Calculated properties

* GeSiS3 in No. 14: HSE06 theoretical least direct gap 3.10 eV, theoretical band gap with spin-orbit coupling 3.08 eV
* MgZn3Te4 in I-42m, Li on Zn's site: r²SCAN, against HSE06's band edges defect's deepest level, from the nearer band edge 0.14 eV, dopant acceptor level above the valence-band top 0.14 eV
* Hf2RuOs in Fm-3m, (211) surface: r2SCAN work function 3.6 eV
* BaFe3As3 in No. 11: r2SCAN theoretical band gap 0.0 eV
* Sr2GeO4 in No. 14: r2SCAN volume 15 Å³/atom
* Tl6SnBr8 in No. 148, (01-12) face: r²SCAN+rVV10 surface energy 0.2 J/m2
* La3GaSe2 in No. 71: r²SCAN+rVV10 formation energy -1.7 eV/atom
* CaHfO3 in No. 161, (11-20) face: r2SCAN surface energy 1.4 J/m2